{"formula": "isolated P⁰–Sc⁰ atom pair", "case": "lowest-energy electronic state found", "xc": "scalar-relativistic r2SCAN", "HOMO energy at 1.6 Å [eV]": -3.59, "HOMO energy at 1.8 Å [eV]": -4.00, "HOMO energy at 2 Å [eV]": -4.40}
{"formula": "reaction Ti(CH3)2Cp2(g) + 7 AlH3(N(CH3)3)(g) → Al3Ti(s) + 2 AlCp(g) + 2 AlH2(CH3)(g) + 7 N(CH3)3(g) + 17/2 H2(g)", "xc": "ωB97M-V with measured sublimation enthalpies and rev-vdW-DF2's formation energy of the solid", "remark": "this method missed its lab check", "ΔH_rxn(298 K) [eV]": 3.61}
{"formula": "Mo/Ru(2 ML)/Cu(111) (single adatom, pseudomorphic film)", "xc": "DFT-PBEsol", "remark": "probably depends on the cell's size; the added element's arrangement is assumed", "minimum adatom–Ru distance at the TS of the lowest-barrier hop [angstrom]": 2.40, "adatom height at the transition state of the easiest hop, relative to the clean surface's outermost atom [angstrom]": 1.88, "Bader charge at the saddle point of the lowest-barrier hop [e]": 0.52, "absolute Hirshfeld spin moment of the adatom at the saddle point of the easiest hop [μB]": 0.00}
{"formula": "isolated Ga⁰–Au⁰ atom pair", "case": "ΔE = E_pair − ΣE_atom, lowest electronic state identified", "xc": "scalar-relativistic Hartree-Fock", "remark": "not checked against measurements", "interaction energy at a separation of 1.4 Å [eV]": 32.19, "interaction energy at a separation of 1.5 Å [eV]": 20.04, "interaction energy at a separation of 1.6 Å [eV]": 12.21, "interaction energy at a separation of 1.8 Å [eV]": 3.882, "interaction energy at a separation of 2 Å [eV]": 0.432, "interaction energy at a separation of 2.2 Å [eV]": -0.917}
{"formula": "gas-phase dissociation SiH3(OSiMe3)⁺ → SiH2(OSiMe3) + H⁺", "xc": "ωB97M-V//ωB97X-D3(BJ)", "remark": "not checked against measurements", "reaction energy for dissociation at 0 K [eV]": 8.08}
{"formula": "amorphous InGaZnO4", "case": "O atom (neighbours Ga at 1.84 Å (which has 3 O), Zn at 1.95 Å (5 O), Zn at 1.98 Å (5 O); 2.53 Å from the defect) at an O vacancy (charge 0; the missing O was bonded to 1 In, 1 Ga and 2 Zn; nearest metals Ga at 1.5 Å, Zn at 1.7 Å, In at 2.3 Å, Zn at 2.6 Å and Zn at 3.3 Å)", "xc": "LAK with a full core hole on r2SCAN geometries", "remark": "such values missed their lab check; a learned potential made the glass", "shift in the O K-edge absorption threshold with respect to the same atom without the defect [eV]": -0.17, "O K-edge XAS centroid shift vs. the same atom in the defect-free structure [eV]": 0.12}
{"formula": "transition state of the gas-phase ligand metathesis of MoF6 with SiH2Cl2 yielding MoClF5 and SiH2ClF", "case": "via the spin-singlet route", "xc": "ωB97X-D3(BJ)", "magnitude of the imaginary wavenumber [cm-1]": 161, "total Hirshfeld charge of the reactant 1 fragment [e]": 0.00}
{"formula": "HF/a-Al2O3 (coverage 7.2 nm⁻², clean starting surface)", "case": "removal of one surface atom as H2O(g), surface area of 1.11 nm² per cell", "xc": "RPBE//r2SCAN+rVV10", "remark": "not checked against measurements; a rebuilt layer, which a real surface needn't reach; an upper bound; one patch of a glass that a learned potential made", "removal energy at the easiest site found, with any ligands taken from the surface [eV]": 0.84}
{"formula": "HfCp(NMe2)3 adsorbed on amorphous HfO2 with 6.7 OH per nm²", "case": "0.84 intact molecules per nm²", "xc": "r2SCAN+rVV10", "remark": "not checked against measurements; one small patch, and a learned potential made the glass; at best metastable, as a reacted form is lower in r2SCAN+rVV10; a bond of the surface opens", "adsorption energy E_ads (negative = exothermic) [eV]": -1.63}
{"formula": "W (tungsten)", "sg": "Im-3m, cubic", "case": "In solute substituting for W at the edge dislocation with Burgers vector 1/2⟨111⟩, b = 1/2⟨111⟩, line direction ⟨112⟩, slip plane (110), defect spacing of 7.7 Å along the line", "xc": "DFT-PBEsol", "bulk value of the shortest In bond length [angstrom]": 2.79, "Lowdin charge of In, bulk [e]": -0.77}
{"formula": "HCOOH* → CHOH* + O* on Cp-precovered Mo(110) (2.3 Cp/nm²)", "case": "in-plane cell area 1.75 nm²", "xc": "rev-vdW-DF2", "remark": "the barrier may be too high, as the path starts above the reactants' lowest state", "dTS(O-C), breaking bond [angstrom]": 1.77, "imaginary frequency of the transition state (magnitude, rigid slab) [cm-1]": 229, "Q_ads^TS (Bader, net) [e]": -1.05, "ΔE_ZPE‡ for the forward reaction [eV]": 0.00}
{"formula": "ZrCl3 (zirconium trichloride)", "sg": "P6_3/mcm, hexagonal", "xc": "r2SCAN+rVV10//rev-vdW-DF2", "remark": "not checked against measurements; has imaginary modes; open d shells are described poorly without a U", "Gibbs free energy of formation at 200 °C from solid Zr and Cl2 gas at 1 bar (harmonic approximation) [eV atom⁻¹]": -1.813, "Gibbs free energy of formation at 300 °C from solid Zr and Cl2 gas at 1 bar (harmonic approximation) [eV atom⁻¹]": -1.756, "Gibbs free energy of formation at 400 °C from solid Zr and Cl2 gas at 1 bar (harmonic approximation) [eV atom⁻¹]": -1.699}
{"formula": "clean (0001) facet of Ru", "case": "tricarbonyl(trimethylenemethane)ruthenium adsorbed on a full inhibitor layer of acetic acid (bound by AcOH → C2H3O2* + ½ H2; 7.6 per nm²), A = 1.57 nm² per cell", "xc": "optB88-vdW//r2SCAN+rVV10", "remark": "not checked against measurements", "non-dissociative adsorption energy (negative if bound) [eV]": -0.48}
{"formula": "non-crystalline SiO2 with 4.1 surface OH groups per square nanometer", "case": "reaction O-[C3H9Si]* + HfCp(OMe)3 → O-Hf(C5H5)(OMe)2* + [C3H9Si]OMe (HfCp(OMe)3 = (cyclopentadienyl)trimethoxohafnium) at a full inhibitor layer of (dimethylamino)trimethylsilane (bound by SiMe3(NMe2) + H* → SiC3H9* + C2H7N; 2.8 per nm²), 10 Pa gas pressure, 1.45 nm² cell", "xc": "transition-state theory on HSE06-D3(BJ)//r2SCAN+rVV10", "remark": "not checked against measurements; one patch of a glass that a learned potential made; the slab has a lower form; with estimated vibrations", "log10 of the surface reaction rate constant relative to the adsorbed state, k in s⁻¹, T = 250 °C": -9.5}
{"formula": "monoclinic ZrO2 (P21/c) alloyed with Ce at 6.25% of the metal sites", "case": "zero pressure, one Zr30Ce2O64 SQS", "xc": "r2SCAN+rVV10", "average clamped static dielectric constant": 20.7, "smallest principal component of the clamped static dielectric tensor": 17.1, "second-largest principal static permittivity at constant strain": 21.6, "ε_max^S (static, largest principal value)": 23.3}
{"formula": "zinc-blende Si0.5Ge0.5", "sg": "F-43m, cubic", "case": "vacant silicon site, ordered compound, not a random alloy, M_tot(q = +1) = 1 μB, M_tot(q = 0) = 0 μB", "xc": "DD-r2SCAN", "remark": "the spin is unsure; a lower electronic state was found; other motions may carry the capture; from an extrapolated curve; such barriers missed their lab check, and real ones can be far lower", "electron capture barrier from Marcus theory (initial charge state +1) [eV]": 0.71}
{"formula": "amorphous SiBCN with 8% H (modelled as Si28B24N54C8H10)", "case": "one H2O molecule, at one cell's lowest site, centred 2.28 Å from the nearest atom of the undisturbed glass, closest contact O to Si 2.20 Å", "xc": "r2SCAN+rVV10", "remark": "not checked against measurements; the glass is a bond-switching model; for the intact gas, which may also react with the glass", "energy of solution from the gas phase (negative if energetically favourable) [eV]": -0.93, "solution-energy zero-point correction ΔE_ZPE [eV]": 0.10}
{"formula": "Zn0.67Mg0.33O:S (wurtzite, 2.08% of anion sites substituted)", "case": "zero pressure, one Zn32Mg16O47S SQS", "xc": "r2SCAN+rVV10", "CN_eff(S)": 4.0, "mean bond length of sulfur atoms [angstrom]": 2.250}
{"formula": "CH3CHCH2(ads) on Si-terminated WSi2(112), tetragonal phase", "xc": "r2SCAN+rVV10//rev-vdW-DF2", "remark": "the same calculation in rev-vdW-DF2 missed its lab check on binding energies", "harmonic Gibbs free energy of adsorption at 10 Pa and 200 °C [eV]": -0.18, "harmonic Gibbs free energy of adsorption at 10 Pa and 300 °C [eV]": 0.10, "harmonic Gibbs free energy of adsorption at 10 Pa and 400 °C [eV]": 0.37}
{"formula": "surface reaction NH(ads) + O(ads) → OH(ads) + N(ads) on Si-terminated IrSi(011) (b < a < c setting)", "xc": "harmonic transition-state theory on rev-vdW-DF2", "remark": "this method missed its lab check on barriers", "log10(kf/s⁻¹) at 200 °C, per site at unit coverages": 12.3, "log10(kf/s⁻¹) at 300 °C, per site at unit coverages": 12.4, "log10(kf/s⁻¹) at 400 °C, per site at unit coverages": 12.5, "log₁₀(k_−1/s⁻¹), reverse step, per site with θ = 1 for each reacting adsorbate, T = 300 °C": 8.6}
{"formula": "gas-phase reaction CH3CH(CH3)NH2 → CH3CHCH3 + NH2", "xc": "a collision-limit estimate on r2SCAN-D4//PBE0-D3(BJ) with Lindemann falloff", "remark": "not checked against measurements", "log10 of the upper-bound rate coefficient in s⁻¹ (300 °C, 100 Pa N2 buffer gas)": -9.7}
{"formula": "Si2N2O (disilicon dinitride oxide)", "sg": "Cmc2_1, orthorhombic", "case": "fluorine dopant on an oxygen site neighboring an oxygen antisite on the nitrogen site, ground-state configuration in each charge state", "xc": "hybrid DFT (HSE06)", "remark": "not checked against measurements", "P_min (q = -2, EF at VBM), lowest principal value of the elastic dipole tensor Pij (P > 0 for expansion) [eV]": -13.2, "P2 (principal elastic dipole components ordered P1 ≤ P2 ≤ P3, positive = expansive), q = -2, EF = E_VBM [eV]": 11.1, "largest principal value of the elastic dipole tensor in charge state -2 with the Fermi level at the VBM (positive for lattice expansion) [eV]": 20.1}
{"formula": "the gas-phase ligand exchange SiCl(CH3)3 + Zn(C2H5)2 → Si(CH2CH3)(CH3)3 + Zn(C2H5)Cl", "xc": "r2SCAN-D4//ωB97X-D3(BJ)", "remark": "not checked against measurements", "ΔH‡(298 K) relative to separated reactants on the singlet surface [kJ/mol]": 118.4}
{"formula": "lone iridium atom on a free-standing one-layer GaS membrane with one missing S atom in the top face", "xc": "RPBE on r2SCAN+rVV10 geometries", "remark": "the same calculation in r2SCAN+rVV10 missed its lab check; the highest hop lies on one face, not in the crossing", "ETS − E_free atom for penetration through the sheet [eV]": -1.21, "energy at the through-sheet saddle point with respect to an adatom on the defect-free sheet [eV]": 1.45}
{"formula": "amorphous In-Zn oxide (In:Zn = 1:1)", "case": "O atom (neighbours Zn at 1.98 Å (which has 4 O), Zn at 1.99 Å (4 O), In at 2.12 Å (6 O), In at 2.38 Å (6 O)), defect-free, quenched sample 3", "xc": "HSE06 ΔSCF on r2SCAN geometries", "remark": "not checked against measurements; a learned potential made the glass", "O 1s chemical shift in binding energy, referenced to the average of all O sites in the defect-free film [eV]": -0.07}
{"formula": "MFM capacitor at V = 0 (film: Pca21 ZrO2 (001), both electrodes: RuO2 (100) with O termination)", "case": "8 cation planes thick, rutile RuO2 strained to fit the film, abrupt single-domain model, polarization counted from cubic fluorite, polarity named as it started", "xc": "RPBE on r2SCAN+rVV10 geometries", "remark": "the same calculation in HSE06 missed its lab check; the film's middle turned into the tetragonal phase; an electrode reconstructed; sensitive to spin", "Schottky barrier for electrons ΦBn (P away from the contact) [eV]": 2.42, "electron injection barrier at the electrode to which the polarization points [eV]": 2.48, "hole SBH at the interface on the tail side of the polarization vector [eV]": 1.74, "p-type SBH (polarization into the interface) [eV]": 1.68}
{"formula": "H_i near the Si3N4/GaN interfaces (polar faces of GaN)", "case": "in Si3N4 (amorphous), d = 1.8 Å from interface 2 with GaN(000-1), N face, bonded to 1 N and to 1 Si in charge states +1 and -1, respectively", "xc": "hybrid DFT (HSE06)", "remark": "one site in one model; the H stays a proton, with its electrons on the stack's own atoms; its depth differs with its charge; this method missed its lab check", "U_eff = E(q+1) + E(q−1) − 2E(q) at q = 0 [eV]": -0.92}
{"formula": "B4 zinc oxide", "case": "nitrogen dopant on an oxygen site neighboring a vacant oxygen site, charge -1, Cs symmetry, local vibrational mode: the highest of 3", "xc": "DFT (r2SCAN)", "remark": "its lab check passed, but had no case like this", "harmonic ¹⁴N → ¹⁵N isotope shift for the defect N atom [cm-1]": -17.7}
{"formula": "hexagonal cadmium selenide", "case": "germanium dopant on a selenium site", "xc": "hybrid DFT (HSE06)", "closest germanium–cadmium distance, charge state -1 [angstrom]": 2.54, "off-center distance of the Ge dopant, charge state -1 [angstrom]": 0.09}
{"formula": "the gas-phase dissociative ionization e⁻ + Ga(EtCp) → Ga + EtCp⁺ + 2 e⁻", "xc": "CCSD(T)//ωB97X-D3(BJ)", "remark": "not checked against measurements; a ground state's spin is unsure", "0 K thermochemical limit for the reaction [eV]": 11.62}
{"formula": "3-layer stack of MoSi2N4 in AbBcBbA CaAbAaC AbBcBbA stacking", "case": "sites labeled bottom to top, uppercase for anions and lowercase for cations", "xc": "r2SCAN+rVV10", "in-plane lattice parameter a constrained to the monolayer value [angstrom]": 2.891}
{"formula": "clean Ge(100)-p(2×2) surface with asymmetric dimers", "case": "C atom (bonded to 2 H, C and S) of intact adsorbed EtSH, at a coverage of 0.78/nm²", "xc": "r2SCAN ΔSCF on r2SCAN+rVV10 geometries", "remark": "not checked against measurements; less sure, as electrons probably drifted into a level that the hole pulls down", "core-level C 1s binding-energy shift (relative to C bonded to 2 H, C and S in gaseous EtSH) [eV]": -1.00, "final-state (screening) part of the C 1s shift (relative to C bonded to 2 H, C and S in gaseous EtSH) [eV]": -2.24}